{"compound": "Ag2ZnSiS4", "space_group": "I-4", "system": "(001)-plane biaxial strain: -4.5%, cell clamped out of plane", "method": "r2SCANh", "calculated lowest direct bandgap [eV]": 3.231, "observed": "unstrained Ag2ZnSiS4 (monoclinic, Pc): band gap = 3.28 eV (direct)"}
{"compound": "MnP-type palladium monosilicide", "space_group": "Pnma", "system": "at 3 GPa", "method": "r²SCAN", "distance from palladium to the furthest atom in its first coordination sphere [Å]": 2.890, "(V − V0)/V0 [%]": -1.743}
{"compound": "Al4MnPd5", "space_group": "P4/mmm", "method": "r²SCAN", "remark": "not the ground state", "spin polarization around the Fermi energy [%]": -6.46, "largest on-site spin moment [μ_B]": 4.269}
{"compound": "Sc4CoAu2Ga", "space_group": "R-3m", "method": "r²SCAN", "near-Fermi-level density of states (DOS, window half-width ≈ 0.2 eV) [states/eV per atom]": 0.617, "VRH shear modulus G [GPa]": 37.02, "Hill-averaged Young's modulus [GPa]": 99.81, "elastic constant C11 [GPa]": 164.5, "elastic constant C12 [GPa]": 94.05, "elastic constant C13 [GPa]": 71.25}
{"compound": "In4Ga3P5Bi2", "space_group": "R3m", "method": "optPBE-vdW", "near-Fermi-level density of states (DOS, window half-width ≈ 0.4 eV) [states/eV per atom]": 0.382}
{"compound": "Mg3MoN3", "space_group": "Cmcm", "system": "under biaxial strain of +0.8% in the (001) plane", "method": "r²SCAN", "a-axis lattice constant [Å]": 8.466, "lattice constant b [Å]": 8.750, "lattice constant c [Å]": 4.387, "ρ_calc [g/cm³]": 4.310, "mean nearest-neighbour (NN) spacing [Å]": 2.033, "minimum first-shell coordination distance d_min of Mg [Å]": 2.129}
{"compound": "Sr2SiTeSe3", "space_group": "P21/m", "method": "r²SCAN", "mean Sr-site bond distance (CN = 11) [Å]": 3.514}
{"compound": "V3Co2", "space_group": "P4/mmm", "method": "r²SCAN", "total magnetic moment per atom [μ_B/atom]": 0.69}